{"formula": "RbVWO6", "sg": "P312", "xc": "r2SCAN", "mean Bader charge (Rb) [e]": 0.92, "mean Bader charge (V) [e]": 2.36, "mean Bader charge (W) [e]": 3.12, "mean Bader charge (O) [e]": -1.07}
{"formula": "TiZnSn", "sg": "Amm2", "xc": "r2SCAN", "mean Bader charge (Ti) [e]": 1.08, "mean Bader charge (Zn) [e]": -0.34, "mean Bader charge (Sn) [e]": -0.74}
{"formula": "Zr2Co3Ga5", "sg": "Ibam", "xc": "r2SCAN", "mean Bader charge (Zr) [e]": 1.57, "mean Bader charge (Co) [e]": -0.61, "mean Bader charge (Ga) [e]": -0.27}
{"formula": "K2Mg2TeO6", "sg": "C2/m", "xc": "r2SCAN", "mean Bader charge (K) [e]": 0.85, "mean Bader charge (Mg) [e]": 1.75, "mean Bader charge (Te) [e]": 3.35, "mean Bader charge (O) [e]": -1.43}
{"formula": "α-Pb3V2O8", "xc": "r2SCAN", "mean Bader charge (Pb) [e]": 1.48, "mean Bader charge (V) [e]": 2.23, "mean Bader charge (O) [e]": -1.11}
{"formula": "Pd6Te", "sg": "R-3m", "xc": "r2SCAN", "mean Bader charge (Pd) [e]": -0.07, "mean Bader charge (Te) [e]": 0.44}
{"formula": "SrRh2As2", "sg": "P4/nmm", "xc": "r2SCAN", "mean Bader charge (Sr) [e]": 1.40, "mean Bader charge (Rh) [e]": -0.43, "mean Bader charge (As) [e]": -0.27}
{"formula": "C31H24N9O", "sg": "P1", "xc": "r2SCAN+rVV10", "mean Bader charge (C) [e]": 0.33, "mean Bader charge (H) [e]": 0.08, "mean Bader charge (O) [e]": -1.11, "mean Bader charge (N) [e]": -1.24}
{"formula": "Nd2Ni12As7", "sg": "P-6", "xc": "r2SCAN", "mean Bader charge (Nd) [e]": 1.55, "mean Bader charge (Ni) [e]": 0.04, "mean Bader charge (As) [e]": -0.51}
{"formula": "MgNb2Ni9", "sg": "P4/mmm", "xc": "r2SCAN", "mean Bader charge (Mg) [e]": 1.59, "mean Bader charge (Nb) [e]": 1.27, "mean Bader charge (Ni) [e]": -0.46}
{"formula": "NiSeO2", "sg": "Pm", "xc": "r2SCAN+U", "mean Bader charge (Ni) [e]": 1.20, "mean Bader charge (Se) [e]": 0.98, "mean Bader charge (O) [e]": -1.09}
{"formula": "Ni3Sb4O6F6", "sg": "I-43m", "xc": "r2SCAN+U", "mean Bader charge (Ni) [e]": 1.45, "mean Bader charge (Sb) [e]": 2.06, "mean Bader charge (O) [e]": -1.30, "mean Bader charge (F) [e]": -0.80}